DFT results

Calculations on a C atom (in C4CrO4; bonded to O and Cr, and to 2 Ir of the surface) of reacted Cr(CO)6 (split into C4CrO4 (on Ir), CO2 (with O from the slab, with no bond to the surface) and CO (on Ir)) on Ir(111)-(2×2) with 0.25 ML of O in fcc sites (surface coverage 0.98 nm⁻²) with r2SCAN on r2SCAN+rVV10 geometries (remark: other products may be lower) yield a Bader charge of C (ground state) of 0.65 e, a Bader charge of C (with the core hole, counting its charge) of -0.06 e and an adsorbate's gain of Bader electrons with the core hole (which overstates the charge transfer) of 1.00.

Calculations on a C atom (in C2H5S; bonded to 2 H, C and S) of reacted EtSH (split into C2H5S (on Si) and H (on C)) on clean 4H-SiC(11$\bar{2}$0) surface (surface coverage 0.93 nm⁻²) with r2SCAN on r2SCAN+rVV10 geometries (remark: other products may be lower) yield a Bader charge of C (ground state) of -0.09 e, a Bader charge of C (with the core hole, counting its charge) of -1.09 e and an adsorbate's gain of Bader electrons with the core hole (which overstates the charge transfer) of 0.24.